{"compound": "gaseous Co(CH3NC(CH3)NCH2)(Me-amd)", "system": "Me-amd: N,N'-dimethylacetamidinate", "method": "PBE0-D3(BJ)//ωB97X-D3(BJ)", "remark": "spin-contaminated", "energy of the quintet relative to the triplet [kJ/mol]": 4.4, "ΔEST (singlet minus triplet) [kJ mol⁻¹]": 47.0}